formula, symmetry, method, result
SrGe(BO3)2, No. 148, r2SCAN meta-GGA, electron DOS effective mass 1.9 mₑ; Nc at 300 K 6.5e+19 per cm³; energy of the next conduction band above the lowest one 1.77 eV; hole effective mass mp* 4.3 mₑ; hole density-of-states effective mass 13 mₑ; effective valence band density of states (300 K) 1.1e+21 per cm³
AlSCl, No. 12, r2SCAN+rVV10, electron DOS effective mass 1.8 mₑ; Nc at 300 K 6.2e+19 per cm³; energy of the next conduction band above the lowest one 0.62 eV; hole effective mass mp* 1.7 mₑ; hole density-of-states effective mass 3.1 mₑ; effective valence band density of states (300 K) 1.4e+20 per cm³
C5H5CdCl3N4, No. 14, r2SCAN+rVV10, electron DOS effective mass 4.4 mₑ; Nc at 300 K 2.3e+20 per cm³; energy of the next conduction band above the lowest one 0.00 eV; hole effective mass mp* 6.9 mₑ; hole density-of-states effective mass 6.2 mₑ; effective valence band density of states (300 K) 3.8e+20 per cm³
Ba2LuCu3O6, No. 123, r2SCAN meta-GGA, electron DOS effective mass 2.4 mₑ; Nc at 300 K 9.3e+19 per cm³; separation between the lowest conduction band and the next one of the same spin 0.00 eV; hole effective mass mp* 3.1 mₑ; hole density-of-states effective mass 9.1 mₑ; effective valence band density of states (300 K) 6.9e+20 per cm³
BaPdP2O7, No. 62, r2SCAN meta-GGA, electron DOS effective mass 10 mₑ; Nc at 300 K 8e+20 per cm³; energy of the next conduction band above the lowest one 0.00 eV; hole effective mass mp* 1.1 mₑ; hole density-of-states effective mass 6.2 mₑ; effective valence band density of states (300 K) 3.8e+20 per cm³
KLi2PbF8, No. 2, r2SCAN meta-GGA, electron DOS effective mass 5.6 mₑ; Nc at 300 K 3.3e+20 per cm³; separation between the lowest conduction band and the next one of the same spin 1.44 eV; spin splitting between the conduction band edges 1.25 eV; hole effective mass mp* 25 mₑ; hole density-of-states effective mass 15 mₑ
Cd2Cr3O8, No. 2, r2SCAN+U, electron DOS effective mass 4.9 mₑ; Nc at 300 K 2.7e+20 per cm³; separation between the lowest conduction band and the next one of the same spin 0.08 eV; spin splitting between the conduction band edges 1.76 eV; hole effective mass mp* 2.8 mₑ; hole density-of-states effective mass 3.8 mₑ
C10H18N8NiO2, No. 2, r2SCAN+rVV10, electron DOS effective mass 3.4 mₑ; Nc at 300 K 1.6e+20 per cm³; energy of the next conduction band above the lowest one 0.72 eV; hole effective mass mp* 6.4 mₑ; hole density-of-states effective mass 9.6 mₑ; effective valence band density of states (300 K) 7.4e+20 per cm³
Fr2AgNiF6, No. 139, r2SCAN+U, electron DOS effective mass 3.8 mₑ; Nc at 300 K 1.8e+20 per cm³; separation between the lowest conduction band and the next one of the same spin 4.90 eV; spin splitting between the conduction band edges 3.33 eV; hole effective mass mp* 1.6 mₑ; hole density-of-states effective mass 1.9 mₑ
Tl3Br2Cl, No. 71, r2SCAN+rVV10, electron DOS effective mass 0.80 mₑ; Nc at 300 K 1.8e+19 per cm³; energy of the next conduction band above the lowest one 1.01 eV; hole effective mass mp* 0.44 mₑ; hole density-of-states effective mass 1.0 mₑ; effective valence band density of states (300 K) 2.7e+19 per cm³
C9H10BF4NO2, No. 2, r2SCAN+rVV10, electron DOS effective mass 7.3 mₑ; Nc at 300 K 4.9e+20 per cm³; energy of the next conduction band above the lowest one 0.07 eV; hole effective mass mp* 5.4 mₑ; hole density-of-states effective mass 6.2 mₑ; effective valence band density of states (300 K) 3.9e+20 per cm³
RbKPb2Cl6, Amm2, r2SCAN+rVV10, electron DOS effective mass 0.72 mₑ; Nc at 300 K 1.5e+19 per cm³; energy of the next conduction band above the lowest one 0.16 eV; hole effective mass mp* 0.40 mₑ; hole density-of-states effective mass 0.39 mₑ; effective valence band density of states (300 K) 6.1e+18 per cm³
PdRe2O8, No. 147, r2SCAN+rVV10, electron DOS effective mass 11 mₑ; Nc at 300 K 8.5e+20 per cm³; separation between the lowest conduction band and the next one of the same spin 0.00 eV; spin splitting between the conduction band edges 1.39 eV; hole effective mass mp* 3.6 mₑ; hole density-of-states effective mass 4.2 mₑ
Ba2LaTaO6, No. 148, r2SCAN meta-GGA, electron DOS effective mass 1.9 mₑ; Nc at 300 K 6.4e+19 per cm³; energy of the next conduction band above the lowest one 0.10 eV; hole effective mass mp* 3.0 mₑ; hole density-of-states effective mass 11 mₑ; effective valence band density of states (300 K) 9e+20 per cm³
NaLuTe2, No. 164, r2SCAN+rVV10, electron DOS effective mass 2.5 mₑ; Nc at 300 K 1e+20 per cm³; energy of the next conduction band above the lowest one 1.70 eV; hole effective mass mp* 0.47 mₑ; hole density-of-states effective mass 1.1 mₑ; effective valence band density of states (300 K) 3e+19 per cm³
Li2B6O9F2, No. 9, r2SCAN meta-GGA, electron DOS effective mass 0.66 mₑ; Nc at 300 K 1.4e+19 per cm³; energy of the next conduction band above the lowest one 0.60 eV; hole effective mass mp* 8.1 mₑ; hole density-of-states effective mass 10 mₑ; effective valence band density of states (300 K) 8.4e+20 per cm³
ferric selenite (Fe2(SeO3)3), No. 176, r2SCAN+U, electron DOS effective mass 21 mₑ; Nc at 300 K 2.4e+21 per cm³; separation between the lowest conduction band and the next one of the same spin 0.00 eV; hole effective mass mp* 5.5 mₑ; hole density-of-states effective mass 12 mₑ; effective valence band density of states (300 K) 1.1e+21 per cm³
Rb2KUCl8, No. 10, r2SCAN+U, electron DOS effective mass 13 mₑ; Nc at 300 K 1.2e+21 per cm³; separation between the lowest conduction band and the next one of the same spin 0.00 eV; spin splitting between the conduction band edges 0.45 eV; hole effective mass mp* 16 mₑ; hole density-of-states effective mass 10 mₑ
Mg30ZnCoO32, No. 123, r2SCAN+U, electron DOS effective mass 14 mₑ; Nc at 300 K 1.3e+21 per cm³; separation between the lowest conduction band and the next one of the same spin 1.09 eV; spin splitting between the conduction band edges 1.05 eV; hole density-of-states effective mass 17 mₑ; effective valence band density of states (300 K) 1.7e+21 per cm³
C12H16Br2CuN4O4, No. 14, r2SCAN+rVV10, electron DOS effective mass 16 mₑ; Nc at 300 K 1.7e+21 per cm³; separation between the lowest conduction band and the next one of the same spin 0.00 eV; spin splitting between the conduction band edges 0.53 eV; hole density-of-states effective mass 12 mₑ; effective valence band density of states (300 K) 1.1e+21 per cm³
sodium hexafluorophosphate (NaPF6), No. 225, r2SCAN meta-GGA, electron DOS effective mass 0.65 mₑ; Nc at 300 K 1.3e+19 per cm³; energy of the next conduction band above the lowest one 3.25 eV; hole effective mass mp* 9.3 mₑ; hole density-of-states effective mass 28 mₑ; effective valence band density of states (300 K) 3.8e+21 per cm³
MgGaAlTe2Se2, No. 5, r2SCAN+rVV10, electron DOS effective mass 0.37 mₑ; Nc at 300 K 5.6e+18 per cm³; energy of the next conduction band above the lowest one 0.63 eV; hole effective mass mp* 0.67 mₑ; hole density-of-states effective mass 1.7 mₑ; effective valence band density of states (300 K) 5.5e+19 per cm³
Dy5(BO3)2F9, No. 15, r2SCAN meta-GGA, electron DOS effective mass 1.1 mₑ; Nc at 300 K 2.9e+19 per cm³; energy of the next conduction band above the lowest one 0.26 eV; hole effective mass mp* 6.4 mₑ; hole density-of-states effective mass 11 mₑ; effective valence band density of states (300 K) 9e+20 per cm³
Cs2KCoCl6, No. 71, r2SCAN+U+rVV10, electron DOS effective mass 9.8 mₑ; Nc at 300 K 7.6e+20 per cm³; separation between the lowest conduction band and the next one of the same spin 0.45 eV; hole effective mass mp* 4.2 mₑ; hole density-of-states effective mass 8.7 mₑ; effective valence band density of states (300 K) 6.5e+20 per cm³